* Hg in place of Al at a Σ5 symmetric tilt grain boundary in FCC Al (boundary plane (210), tilt axis [001]), 0.18 nm² of boundary per Hg atom, tensile test along the boundary normal at T = 0 K, in-plane lattice constants held fixed, 32-site bicrystal, shortest in-plane dimension 4.0 Å, boundary separation 15 Å, zero strain at the length of the solute-free bicrystal: DFT-r2SCAN (remark: not fully relaxed) radius of the largest cavity at a strain of 18%, from its centre to the nearest nucleus 2.8 Å, maximum lateral displacement between neighbouring atoms at 18% strain 4.0 Å
* bare SnO2(110) in the rutile structure, ordered monolayer of the sulfonic acid C4H10O3S (R-SO3H → RSO3* + H*, R = butyl, H* on a surface anion), coverage 2.33 molecules nm⁻², 1 per surface cell: r2SCAN+rVV10 on rev-vdW-DF2 geometries (remark: this kind of calculation missed its lab check; sensitive to the slab's thickness; such changes were mostly too negative) coating-induced work function change Δφ from the vacuum level shift under flat-band conditions -2.01 eV
* HfC in Fm-3m, Cl bound to the Hf vacancy, Cl at Hf vacancy, 5 Hf and 5 C neighbours, host C displaced off lattice sites, vacancy formation included, Cl2 gas and elemental Hf references: r2SCAN+rVV10 on rescaled r2SCAN geometries (remark: not checked against measurements) E_sol (no ZPE) 6.99 eV, solution energy including r2SCAN zero-point energy 7.03 eV
* Pca2_1 Hf0.5Zr0.5O2 (001) slab in vacuum (6 cation layers), P along c, Hf and Zr in alternate planes, 1×2 periodicity, 2 OH⁻ on the positive polar surface and 2 H⁺ on the negative polar surface, doping 2 Sm_Hf and 1 V_O per 53 Å², dopant sites in the top cation layer of the negative polar surface: PBEsol on r2SCAN+rVV10 geometries (remark: the same calculation in r2SCAN+rVV10 missed its lab check; includes a lasting rearrangement of the host; the doped film is only metastable with the dopants in the middle; includes a rearrangement of a face with the dopants in the middle) segregation energy from the film center, negative if favorable -0.400 eV per Sm
* amorphous In-Ga-O with In:Ga = 2:1, O atom (bonded to 4 In; 3.92 Å from the defect) at interstitial H (charge +1; as a hydroxyl; nearest metals In at 2.5 Å, In at 2.6 Å, In at 2.8 Å, Ga at 2.8 Å and In at 3.1 Å): DFT-r2SCAN (remark: such values missed their lab check; a learned potential made the glass) ¹⁷O quadrupolar coupling constant C_Q 2.22 MHz, ηQ 0.58
* 4H-SiC in P63mc, As on Si's site next to Cl on C's site, 4H polytype, charge -1, spin 1/2, on the hexagonal site of C and the hexagonal site of Si, about C1 symmetry, nucleus: Cl with 2 Si at 2.12 to 2.40 Å, part of the defect, 2.4 Å from the atom with the most spin: PBEsol on HSE06 geometries (remark: the isotropic part lacks core polarization; in a test radical the isotropic part was over 25% off the all-electron value) a_iso(³⁵Cl) 11.1 MHz, anisotropic HFCC b for ³⁵Cl (A∥ = a_iso + 2b) 2.58 MHz
* reaction Ru(C6H6)(chd)* → Ru(chd)* + C6H6* on Al-terminated RuAl(100) precovered with 1.9 CH3CH(CH2)CH3 per nm², 1.61 nm² cell, chd: 1,3-cyclohexadiene: harmonic transition-state theory on rev-vdW-DF2 (remark: this method missed its lab check on clean surfaces' barriers; only an estimate, as no saddle converged; may be too fast, as any rise to the separated fragments isn't counted) log10 of the forward rate coefficient in s⁻¹ at 200 °C -0.4, log10 of the forward rate coefficient in s⁻¹ at 300 °C 2.1, log10 of the forward rate coefficient in s⁻¹ at 400 °C 3.8, log10 of the reactive uptake coefficient at 300 °C, excluding site blocking by the layer -9.2
* initially clean a-Al2O3 with substitutional S_O at an areal density of 7.2 nm⁻², 1.11 nm^2 surface supercell: rev-vdW-DF2//r2SCAN+rVV10 (remark: a rebuilt layer, which a real surface needn't reach; one patch of a glass that a learned potential made) ΔE_vac vs. the unmodified surface (referenced to the potential deep in the slab) 0.96 eV
* zincblende Si0.5Ge0.5, Co in an interstitial position, an ordered alloy, charge +1, spin 1, about Td symmetry, nucleus: Co with 4 Si at 2.45 to 2.46 Å and 6 Ge at 2.80 to 2.81 Å, part of the defect and with the most spin: DD-PBE0 on HSE06 geometries Voronoi atomic spin population ρ 1.646 electrons
* amorphous In-Ga-Zn oxide (In:Ga:Zn = 10:1:1), O atom (bonded to 2 In and 1 Ga; 1.93 Å from the defect) at interstitial H (charge -1; as a hydroxyl; nearest metals In at 2.5 Å, In at 2.7 Å, In at 2.8 Å, Ga at 2.8 Å and Ga at 2.9 Å): DFT-r2SCAN (remark: such values missed their lab check; a learned potential made the glass; it may ionize in a larger cell; metals trap two of the electrons, and in HSE06 such forms are almost never as stable as charge +1) ¹⁷O quadrupolar coupling constant C_Q 4.38 MHz, ηQ 0.24
* fluorinated m-HfO2(001) with 7.6 bridging F/nm², surface Hf atom (bonded to 4 O and 2 F, and to Cl of the adsorbate; 1.0 Å below the adsorbate-free surface's top heavy atom; Hf-O 2.02 to 2.24 Å, Hf-F 2.08 to 2.11 Å, Hf-adsorbate Cl 2.75 Å) beside intact adsorbed AlCl3, adsorption density 0.95 nm⁻²: PBEsol ΔSCF on r2SCAN+rVV10 geometries (remark: its lab check passed, but had no case like this; one of several forms of this termination; the surface is metastable, as it has a lower form; its calibration, in a metal, may not carry over; less sure for a transition metal in a compound) BE(Hf 4f7/2) relative to E_vac of the surface prior to adsorption (single-line experimental calibration) 22.74 eV
* WSi2 in I4/mmm, Sb migration by the interstitial mechanism: PBEsol on r2SCAN geometries (remark: not checked against measurements; may not be converged with the cell's size) dissolution energy of Sb at the rate-limiting saddle point (reference: bulk antimony) 11.63 eV
* α-cristobalite SiO2(101) slab bearing 4.9 single silanols (≡Si-OH) per square nanometer of surface, band of the skeletal bend at CH bonded to two C and Ru (mixed with the bend of CH bonded to two C and Ru; skeletal bend at Ru bonded to five C and two O; the higher in wavenumber of 2 such; one mode per cell) at the reacting site before the step O-Ru(C5H5)* + H2O + H2O → O-Ru(OH)* + CpH + H2O (earlier: RuCp2 binds at O-H and loses Cp as CpH), supercell cross-section 1.6 nm²: r2SCAN+rVV10 (remark: such values missed their lab check in r2SCAN+rVV10) harmonic vibrational wavenumber ν̃ 824 cm-1
* AlN(10-10), with one NH2 on each top Al and one H on each top N, reaction N-H* + BCl3 → N-BCl2* + HCl (first ligand exchange), 0.93 nm² cell: r2SCAN+rVV10 vibrational zero-point contribution to the energy barrier from the adsorbed state -0.13 eV, ΔZPE of adsorption prior to reaction 0.10 eV
* W–O bond cleavage in WO2(OH)-OWO2OH (a cluster model of WO3) by H2PO4⁻ in aqueous solution, plus 3 explicit H2O, etchant conc. 1 M, route beginning with attachment of the incoming group to the metal: ωB97M-V/C-PCM//B3LYP-D4 (remark: this method missed its lab check; the change with temperature is unreliable; the metal has fewer neighbors than in many solids, so may react far more easily than its film; the metal may hold too few waters; ωB97M-V's barriers on metals are below measured ones; forms with a further bridge, which can be much lower, were left out) common logarithm of the transition-state theory (TST) rate per bond per second in 1 molar etchant at 80 °C 8.2, common logarithm of the transition-state theory (TST) rate per bond per second in 1 molar etchant at 160 °C 9.2
* hexagonal La2O3, clean (0001) surface, ordered monolayer of the amine C10H6F17N (R-NH2 → RNH2*, R = 1H,1H,2H,2H-perfluorodecyl), coverage 3.74 molecules nm⁻², 2 per surface cell: rev-vdW-DF2 (remark: this kind of calculation missed its lab check) monolayer thickness (top atom of the uncoated surface to top atom of the molecules, excluding H) 14.2 Å
* MFM capacitor at V = 0 (film: Pca21 Hf0.5Zr0.5O2 (001), both electrodes: TaN (111) with Ta termination), abrupt-interface monodomain model, ordered alloy 8 cation planes thick, TaN (rock salt) epitaxially strained to the film, P vs. cubic fluorite, added F coverage of 1/2 per outermost cation at the upper interface, P toward the upper interface: HSE06 band edges on the r2SCAN+rVV10 line-up (remark: this method missed its lab check; an electrode reconstructed) electron barrier height for polarization directed away from the interface 1.44 eV, φBn at the interface where P points from the film into the electrode 1.21 eV, hole barrier height for polarization directed away from the interface 4.34 eV, p-type SBH (polarization into the interface) 4.56 eV
* GeO2 with an amorphous structure, reaction Ge-O + NH3 → Ge-NH2 + H-O of one molecule with one Ge-O bond, for cleavage of one 1.75 Å bond selected for a low transition-state energy, where the attacked Ge has 4 O neighbors and the departing O has 2 Ge neighbors, with an Ge–O–Ge angle of 160°: r2SCAN+rVV10 (remark: barely checked against measurements; a learned potential made the glass; probably about 0.2 eV too low, to judge by coupled cluster on molecules; the product is barely a minimum) ΔE‡ (relative to the separated gas molecule and glass) -0.24 eV, barrier to reaction from the molecule's energetically most favourable state beside the bond 0.96 eV
* aqueous-phase Si-N cleavage by HF + H3PO4 in Si(NH2)3-NHSiH3 (SiN cluster model), 3 more waters included explicitly, 1 mol dm⁻³ etchant with its components already associated, proceeds associatively: PBE0-D3(BJ)/SMD//B3LYP-D4 (remark: this method missed its lab check; the change with temperature is unreliable; probably overstates the barrier, as another protonated group would leave first; a deeper minimum may come first, from which it would be higher; ωB97M-V's Si-N barriers are far below those from measured etch rates) common logarithm of the transition-state theory (TST) rate per bond per second with 1 molar pre-associated etchant at 80 °C 6.0, common logarithm of the transition-state theory (TST) rate per bond per second with 1 molar pre-associated etchant at 160 °C 7.3
* OsAl in Pm-3m, Ru diffusion by exchange with a vacancy, on the Os sublattice, in a pair with one Os vacancy: RPBE on r2SCAN geometries (remark: the same calculation in r2SCAN missed its lab check; an upper bound) diffusion activation energy at constant vacancy concentration 2.69 eV
* reaction of HCl with the hafnium silicate model compound Hf(OSiH3)2(OH)-OSiH3 to break the Hf–O bond under aqueous conditions, route starting with metal binding of the new group, in 1 M pre-associated etchant with 3 extra explicit solvent waters: ωB97M-V/SMD//B3LYP-D4 (remark: this method missed its lab check; includes the metal's uptake of water; the metal may hold too few waters; forms with a further bridge, which can be much lower, were left out) ΔE_elec of the reactant complex vs. separated reactants -154.7 kJ/mol, electronic energy of the Hf–Cl bond-forming first transition state with respect to the separated reactants -125.6 kJ/mol, Eel(INT1, bond intact, new non-water group on the metal) − Eel(separated reactants) -154.1 kJ/mol, electronic energy of the second transition state (2 hydrogen transfers) with respect to the isolated reactants -111.2 kJ/mol, relative electronic energy of intermediate 2 with the bond uncleaved and a new ligand other than water at the metal center (separated reactants = 0) -125.6 kJ/mol, electronic energy change from the separated reactants to transition state 3 (Hf-O bond dissociation) -101.6 kJ/mol
* glassy Ga2O3, mean spectrum of 8 random O atoms, undefected host, quenched structure no. 6, broadening width 1 eV, energies corrected to reproduce the experimental peak in ZnO: r2SCAN with half a core hole (remark: such values missed their lab check; a learned potential made the glass) X-ray absorption onset E_onset at the O K edge (0.25 Mb criterion) 532.95 eV, O K-edge XAS centroid (528–548 eV) 539.33 eV, photon energy of the 1st of 2 absorption maxima at the oxygen K edge 535.1 eV, O K-edge XAS peak position (peak 2 of 2) 538.2 eV
* the reaction CH3* → CH2* + H* on Mo(321) precovered with 7.2 CH3 per nm², 1.11 nm² cell: RPBE//rev-vdW-DF2 (remark: the search may have missed a lower arrangement of the layer) ETS − EIS, with the adsorbed reactant as initial state 0.48 eV, transition-state energy relative to the separately adsorbed products 0.94 eV, transition-state destabilisation relative to the clean surface, both energies referenced to the gas (positive = less stable) 0.40 eV
* amorphous In-Ga-Zn oxide (In:Ga:Zn = 4:2:3), O atom (neighbours Ga at 1.84 Å (which has 3 O), In at 2.17 Å (6 O), In at 2.19 Å (6 O), Zn at 2.49 Å (5 O); 2.72 Å from the defect) at an O vacancy holding one H (charge 0; as H on metal; the missing O was bonded to 1 In, 1 Ga and 2 Zn; nearest metals Zn at 1.8 Å, Ga at 1.9 Å, Zn at 2.1 Å, In at 2.6 Å and Zn at 3.3 Å): DFT-r2SCAN (remark: a learned potential made the glass; it may ionize in a larger cell; this form is never the stable one in HSE06) s-like net spin within the atom's PAW radius 0.008 electrons, p contribution to the atom's net spin in its projector augmented-wave (PAW) sphere 0.035 electrons
* Si, N-Se pair (N_Si–Se_Si), total magnetization (μB): 0 for q = +1, 1 for q = 0: DD-r2SCAN (remark: depends on the cell's size; such values missed their lab check) vertical emission energy for recombination of a conduction band electron with the defect in charge state +1 0.13 eV, optical ionization energy (vertical) for electron detrapping from charge 0 0.17 eV, classical (Franck-Condon) emission energy for radiative hole capture at charge 0 0.98 eV, E_abs for hole photoemission to the valence band from q = +1 (vertical) 1.02 eV
* Ru thermal ALD on Ru(10-11) with Ru(cymene)(chd) as precursor and H2O as co-reactant, doses: 10 Pa for 2 s then 100 Pa for 10 s, with 5 s purges, chd: 1,3-cyclohexadiene, cymene: p-cymene: a mean-field microkinetic model on rev-vdW-DF2 (worse than guessing on published processes) (remark: this model missed its lab check; the model has no sink for the precursor's carbon, so any that stays limits growth; rests on which adsorbates are assumed to crowd each other; the precursor may go on decomposing, so the real window may end far lower; the film may be impure) lowest deposition temperature within the ALD window, scanned from 50 to 400 °C 275 °C
* ordered Hf0.5Zr0.5O2 in P21, Li substitutional on Hf, chemically ordered alloy: DFT-r2SCAN Bader charge of the Li atom in charge state +1 0.91 e, Bader charge of the Li atom in charge state 0 0.91 e, Bader charge of the Li atom in charge state -1 0.91 e, Bader charge of the Li atom in charge state -3 0.92 e
* intact Al–O bond close to the Al2O3/Ge(001) interface, 0.9 Å into the amorphous Al2O3 from interface 1, the upper (001) face of Ge against Al2O3, total charge 0, reaction: Al-O + H2O → Al-OH + H-O: RPBE (remark: one path at one site in one model; an end point may not be fully relaxed; more than one step, with one saddle converged; not checked against measurements) ETS − E(site⁰) − E(H2O, gas) 1.05 eV
* ferroelectric LiNbO3, K substitutional on Nb: DFT-r2SCAN Bader charge of the K atom in charge state +4 0.87 e, Bader charge of the K atom in charge state +2 0.87 e, Bader charge of the K atom in charge state 0 0.84 e, Bader charge of the K atom in charge state -2 0.82 e, Bader charge of the K atom in charge state -4 0.80 e
* bare (111)-oriented Ir, band of the Zn-C stretch of CH2 bonded to C and Zn (one mode per cell) at the reacting site after the step ZnEt2 → ZnEt* + Et*, supercell cross-section 1.0 nm²: DFT-PBEsol (remark: such values missed their lab check in r2SCAN+rVV10; the product may have lower forms) harmonic vibrational wavenumber ν̃ 510 cm-1
* aqueous SiF3-N(CH3)SiH3 + H3PO4 reaction (Si–N cleavage, SiCN cluster model), extra explicit waters: 3, etchant: 1 M, mechanism: associative: ωB97M-V/C-PCM//B3LYP-D4 (remark: this method missed its lab check; no saddle was found, so a constrained structure stands in for it) ΔG‡ of TS4 measured from the separated reactants at 25 °C (Si–N scission and H transfer) 18.3 kJ/mol
* CoSi2 in Fm-3m, Sn on Si's site near Si on Co's site: DFT-r2SCAN off-site displacement of Sn relative to the nearest Si site of the defect-free lattice 0.04 Å